Computed values

crystal; system; method; remark; result
bare Si0.5Ge0.5(100) in the p(2×2) buckled-dimer reconstruction; "Si atom (in Cl3Si; bonded to 3 Cl, and to Ge of the surface) of reacted SiCl4 (split into Cl3Si (on Ge) and Cl (on Si)), coverage 0.82 per nm²"; r2SCAN ΔSCF on r2SCAN+rVV10 geometries; "its lab check passed, but had no case like this; one random arrangement of the alloy; other products may be lower"; "core-level Si 2p3/2 binding energy (from the vacuum level of the adsorbate-free surface, calibrated to one measured line) 107.29 eV; core-level Si 2p3/2 binding-energy shift (relative to the substrate's own line) 3.08 eV; initial-state part of the Si 2p3/2 shift (relative to the substrate's own line) 2.11 eV; final-state (screening) part of the Si 2p3/2 shift (relative to the substrate's own line) 0.97 eV"
bare β-Si3N4(0001); "surface Si atom (bonded to 3 N, and to N of the adsorbate; 0.3 Å below the adsorbate-free surface's top heavy atom; one of 3 alike) beside intact adsorbed ZrCp(NMe2)3, coverage 0.67 per nm²"; HSE06 ΔSCF on r2SCAN+rVV10 geometries; "its lab check passed, but had no case like this; the surface is metastable, as it has a lower form; partly dissociated, with a bond stretched by over 18%"; "core-level Si 2p3/2 binding energy (from the vacuum level of the adsorbate-free surface, calibrated to one measured line) 107.07 eV; core-level Si 2p3/2 binding-energy shift (relative to the substrate's own line) 0.26 eV"
H–Si(100)(2×1) with one Si–H bond per dimer atom; "surface Si atom (bonded to 3 Si, and to Cu of the adsorbate; 0.1 Å below the adsorbate-free surface's top heavy atom) beside the adsorbed product of the step Si-H* + Cu(acac)2 → Si-Cu(acac)* + Hacac, coverage 0.85 per nm²"; r2SCAN ΔSCF on r2SCAN+rVV10 geometries; "its lab check passed, but had no case like this; the product may have lower forms"; "core-level Si 2p3/2 binding energy (from the vacuum level of the adsorbate-free surface, calibrated to one measured line) 103.71 eV; core-level Si 2p3/2 binding-energy shift (relative to the substrate's own line) -0.14 eV; initial-state part of the Si 2p3/2 shift (relative to the substrate's own line) -0.06 eV; final-state (screening) part of the Si 2p3/2 shift (relative to the substrate's own line) -0.08 eV"